At the HSE06 level, Si-site Gd in 3C-SiC [F-43m] (remark: a further charge may be stable; not checked against measurements) shows a most positive stable charge state of 1 e and a lowest thermodynamically stable charge state of -1 e.
At the r2SCAN+rVV10 with HSE06 band edges level, Ga on Mo's site in 2H-MoS2 [P63/mmc] (remark: this method missed its lab check) shows a most positive stable charge state of 0.00 e.